First-principles data

| crystal | space group | functional | stiffness matrix element C11 [GPa] | stiffness matrix element C12 [GPa] | stiffness matrix element C13 [GPa] | stiffness matrix element C22 [GPa] | stiffness matrix element C23 [GPa] | stiffness matrix element C33 [GPa] |
|---|---|---|---|---|---|---|---|---|
| PtAu5Zn6 | #71 | r2SCAN meta-GGA | 199 | 141 | 87.3 | 149 | 134 | 188 |